Task: estimate the DFT-r2SCAN result for ordered Ba0.5Sr0.5ZrO3 (#123) ((001) in-plane biaxial strain of +1.2%) (remark: doubtful).
Answer: hole effective mass mh* harmonically averaged over directions 1.313 m_e

Task: estimate the DFT-PBEsol result for ordered ZnS0.4Te0.6 (#160) (-1.5% [1-100] uniaxial strain).
Answer: mean atomic volume 24.2 Å^3/atom

When unstrained Zn (hcp, P63/mmc) is measured, the highest zone-centre phonon is 4.57 THz (80 K, Γ3+ mode).
Q: What does DFT-PBE give for hcp Zn (+2% [0001] uniaxial strain) (remark: without LO-TO splitting)?
A: The highest Γ-point phonon frequency is 120 cm-1.

Q: What does PET-OMAD-S (machine-learned potential) give for W6PtAl (#200) ((001) in-plane biaxial strain of +1%)?
A: The mean atomic volume is 15.6 Å^3/atom.

Task: estimate the DFT-PBE result for pyrite-type MgTe2 ((111) in-plane biaxial strain of +1.5%).
Answer: theoretical energy band gap 1.16 eV

Task: estimate the optB88-vdW result for Hf4CN3 (#12) ((001) biaxial strain, ε∥ = +3%, ε⊥ = 0).
Answer: DOS within ~0.2 eV of EF 0.286 states/eV per atom

Q: What does rVV10 give for ordered GaTe0.5Se0.5 (#187)?
A: The bulk modulus K is 29 GPa.

When LaSi (Pnma) is measured, the formation enthalpy is -130 kJ/mol (298 K).
Q: What does DFT-r2SCAN give for FeB-type LaSi?
A: The formation enthalpy is -0.81 eV per atom.